non-crystalline Si0.64Y0.28Ti0.08O1.423N0.291 by a learned potential → density (d) 3.334 g/cm³, number of atoms per unit volume 74.12 atoms/nm³, average cation coordination 4.764
non-crystalline 46.6HfO2·17.8Al2O3·30.7ZrO2·4.9Lu2O3 by r2SCAN+rVV10 (remark: a learned potential made the glass) → mass per unit volume 6.851 g/cm³, elastic modulus 144 GPa, average cation CN 5.88, avg. bond length 2.054 Å, per-atom formation energy -3.57 eV per atom
a-Fe56Y20B24 by r²SCAN (remark: a learned potential made the glass) → mass per unit volume 6.069 g/cm³, ⟨CN⟩ 11.3, avg. bond length 2.646 Å, per-atom formation energy 0.000930 eV per atom
non-crystalline Ge30As40Se30 by r2SCAN+rVV10 (remark: a learned potential made the glass) → mass per unit volume 4.689 g/cm³, elastic modulus 30.3 GPa, ⟨CN⟩ 3.00, avg. bond length 2.453 Å, per-atom formation energy -0.0271 eV per atom
amorphous Hf62Si19Sc13Al6 oxide by r2SCAN+rVV10 (remark: a learned potential made the glass) → mass per unit volume 7.051 g/cm³, elastic modulus 135 GPa, average cation CN 5.72, avg. bond length 2.024 Å, per-atom formation energy -3.54 eV per atom
non-crystalline Si0.72Al0.28O1.353N0.338 by r2SCAN+rVV10 (remark: a learned potential made the glass) → mass per unit volume 2.653 g/cm³, elastic modulus 119 GPa, average cation CN 4.04, avg. bond length 1.695 Å, per-atom formation energy -2.57 eV per atom
amorphous Sb39Ge21Te40 by r2SCAN+rVV10 (remark: a learned potential made the glass) → mass per unit volume 5.790 g/cm³, elastic modulus 26.8 GPa, ⟨CN⟩ 2.93, avg. bond length 2.797 Å, per-atom formation energy 0.0706 eV per atom
amorphous Ge35As15Se39Te11 by a learned potential → density (d) 4.629 g/cm³, number of atoms per unit volume 34.21 atoms/nm³, ⟨r⟩ 2.885
non-crystalline Si37Sb20Te43 by r2SCAN+rVV10 (remark: a learned potential made the glass) → mass per unit volume 4.617 g/cm³, elastic modulus 25.5 GPa, ⟨CN⟩ 2.99, avg. bond length 2.593 Å, per-atom formation energy 0.0691 eV per atom
a-W51Zr13B36 by r²SCAN (remark: a learned potential made the glass) → mass per unit volume 13.52 g/cm³, ⟨CN⟩ 11.3, avg. bond length 2.662 Å, per-atom formation energy -0.0488 eV per atom
amorphous Hf55Si34Al11 oxide by r2SCAN+rVV10 (remark: a learned potential made the glass) → mass per unit volume 6.249 g/cm³, elastic modulus 111 GPa, average cation CN 5.24, avg. bond length 1.950 Å, per-atom formation energy -3.37 eV per atom
non-crystalline 62TiO2·38ZrO2 by r2SCAN+rVV10 (remark: a learned potential made the glass) → mass per unit volume 4.588 g/cm³, elastic modulus 134 GPa, average cation CN 6.08, avg. bond length 2.027 Å, per-atom formation energy -3.44 eV per atom
amorphous Al46Hf30Si24 oxide by r2SCAN+rVV10 (remark: a learned potential made the glass) → mass per unit volume 5.047 g/cm³, elastic modulus 121 GPa, average cation CN 4.96, avg. bond length 1.890 Å, per-atom formation energy -3.28 eV per atom
non-crystalline 29.5Al2O3·48.5SiO2·22Y2O3 by a learned potential → density (d) 3.426 g/cm³, number of atoms per unit volume 76.37 atoms/nm³, average cation coordination 4.883
non-crystalline La0.75Al0.25O0.644N0.571 by r2SCAN+rVV10 (remark: a learned potential made the glass) → mass per unit volume 5.698 g/cm³, elastic modulus 78.9 GPa, average cation CN 5.36, avg. bond length 2.375 Å, per-atom formation energy -2.50 eV per atom
non-crystalline 56.2Al2O3·43.8SiO2 by r2SCAN+rVV10 (remark: a learned potential made the glass) → mass per unit volume 2.944 g/cm³, elastic modulus 129 GPa, average cation CN 4.43, avg. bond length 1.766 Å, per-atom formation energy -3.11 eV per atom
amorphous Sb40S47Se13 by r2SCAN+rVV10 (remark: a learned potential made the glass) → mass per unit volume 4.315 g/cm³, elastic modulus 17.7 GPa, ⟨CN⟩ 2.48, avg. bond length 2.526 Å, per-atom formation energy -0.212 eV per atom
non-crystalline Ga16Ge45Se39 by r2SCAN+rVV10 (remark: a learned potential made the glass) → mass per unit volume 4.960 g/cm³, elastic modulus 49.5 GPa, ⟨CN⟩ 3.40, avg. bond length 2.474 Å, per-atom formation energy -0.183 eV per atom
amorphous Ge19S71Te10 by r2SCAN+rVV10 (remark: a learned potential made the glass) → mass per unit volume 2.893 g/cm³, elastic modulus 13.4 GPa, ⟨CN⟩ 2.39, avg. bond length 2.239 Å, per-atom formation energy -0.110 eV per atom
amorphous As34Ge27Te39 by r2SCAN+rVV10 (remark: a learned potential made the glass) → mass per unit volume 5.202 g/cm³, elastic modulus 24.8 GPa, ⟨CN⟩ 2.88, avg. bond length 2.584 Å, per-atom formation energy 0.0752 eV per atom
non-crystalline Si0.6Al0.35Y0.05O0.79N0.673 by r2SCAN+rVV10 (remark: a learned potential made the glass) → mass per unit volume 3.059 g/cm³, elastic modulus 167 GPa, average cation CN 4.21, avg. bond length 1.796 Å, per-atom formation energy -2.16 eV per atom
non-crystalline 71.7SiO2·19.6ZnO·8.7Al2O3 by r2SCAN+rVV10 (remark: a learned potential made the glass) → mass per unit volume 2.806 g/cm³, elastic modulus 75.1 GPa, average cation CN 4.08, avg. bond length 1.720 Å, per-atom formation energy -2.80 eV per atom
non-crystalline Ga28Sb27Te39Se6 by r2SCAN+rVV10 (remark: a learned potential made the glass) → mass per unit volume 5.600 g/cm³, elastic modulus 32.7 GPa, ⟨CN⟩ 3.15, avg. bond length 2.716 Å, per-atom formation energy -0.181 eV per atom
non-crystalline (ZnO)0.54(In2O3)0.248(Ga2O3)0.212 by r2SCAN+rVV10 (remark: a learned potential made the glass) → mass per unit volume 5.959 g/cm³, elastic modulus 103 GPa, average cation CN 4.78, avg. bond length 2.027 Å, per-atom formation energy -1.76 eV per atom